[V(H$_2$O)$_6$]2+ cation in aqueous media, quartet state, octahedral geometry
functional: ωB97M-V/SMD//B3LYP-D4 with no outer waters
Wiberg bond order between V and coordinated water: 0.25